Simulation summary

Formula & Case & Functional & Remark & Result \\
\hline
freestanding HfO₂ membrane with (111) faces and 5 cation layers, derived from the polar oIII polymorph (Pca2_1) & P ∥ c, 3 NH₃(ads) per face, 45 Å² cell & r2SCAN on r2SCAN+rVV10 geometries & not checked against measurements; includes the effect of the field from its faces' net charge & slab energy in excess of the bulk crystal and free NH₃ at 0 K, divided by the total area of both surfaces 0.488 J m⁻²; energy with respect to the bulk monoclinic (P21/c) phase and isolated NH₃ at 0 K 198.5 meV per cation; E_ads per NH₃ on the clean slab (negative if exothermic) -0.947 eV \\
freestanding ZrO₂ membrane with (111) faces and 5 cation layers, derived from the polar oIII polymorph (Pca2_1) & polar along c, both faces bare & r2SCAN+rVV10 & not checked against measurements; includes the effect of the field from its faces' net charge & slab energy in excess of the bulk crystal divided by the total area of both surfaces 1.589 J m⁻²; E_rel (reference: bulk monoclinic P21/c) 488.6 meV per cation \\
freestanding Hf₀.₅Zr₀.₅O₂ membrane with (001) faces and 6 cation layers, derived from the polar oIII polymorph (Pca2_1) & polar axis c, Hf and Zr in alternate planes, at -1.5% biaxial strain, bare, faces named by its polarization as cut & PBEsol on r2SCAN+rVV10 geometries & not checked against measurements; the film left that phase as it relaxed, and what it became depends on the search & surface excess energy per unit area, averaged over both sides and referenced to the equally strained crystal 1.378 J m⁻²; E − E_bulk(monoclinic P21/c, unstrained) 442.7 meV per cation; vacuum level on the side the polarization points toward minus that on the opposite side 0.00 eV \\